Computed values

Formula & Space group & Theory & Plasma frequency [eV] & rms band velocity at the Fermi level [×10⁵ m/s] & Product of electrical resistivity ρ and carrier mean free path λ [×10⁻¹⁶ Ω m²] & Plasma frequency along the direction where it is lowest [eV] & ħω_p (max) [eV] & Figure of merit ρλ along the optimal transport axis [×10⁻¹⁶ Ω m²] \\
\hline
Sn$_{4}$SbP$_{2}$ & R$\bar{3}$m & r2SCAN+rVV10 & 4.71 & 8.67 & 20.6 & 3.49 & 5.22 & 17.2 \\